Simulation summary

Task: estimate the r2SCAN meta-GGA result for P on Si's site in β-Si3N4 [P63/m] (charge +1, Cs symmetry).
Answer: mean separation of the defect's phosphorus atom from 4 neighbouring nitrogen atoms 1.660 Å and net μ$_{spin}$ 0 Bohr magnetons